Computed values

rhombohedral CdAlAsSe (space group R3m) by r²SCAN+rVV10 shifted to the HSE06 gap -> calculated onset above band gap 0.07 eV, onset of direct absorption at 10 per μm 3.29 eV, direct absorption at 589 nm 1.1 per μm, efficiency of an ideal solar cell 0.5 μm thick by direct absorption 19.6 %
orthorhombic Ba<sub>2</sub>InCrTe<sub>5</sub> (space group Cmc2<sub>1</sub>) by r²SCAN+rVV10 shifted to the HSE06 gap -> calculated onset above band gap 0.50 eV, onset of direct absorption at 10 per μm 1.33 eV, direct absorption at 589 nm 13 per μm, efficiency of an ideal solar cell 0.5 μm thick by direct absorption 12.8 %
monoclinic Na<sub>3</sub>AcBi<sub>2</sub>Se<sub>6</sub> (space group C2/m) by r²SCAN shifted to the HSE06 gap+SOC -> calculated onset above band gap 0.18 eV, onset of direct absorption at 10 per μm 2.24 eV, direct absorption at 589 nm 0.00 per μm, efficiency of an ideal solar cell 0.5 μm thick by direct absorption 18.0 %
monoclinic ErYCl<sub>3</sub> (space group C2/m) by r²SCAN+rVV10 shifted to the HSE06 gap (remark: 4f levels left out) -> calculated onset above band gap 0.11 eV, onset of direct absorption at 10 per μm 1.52 eV, direct absorption at 589 nm 32 per μm, efficiency of an ideal solar cell 0.5 μm thick by direct absorption 30.1 %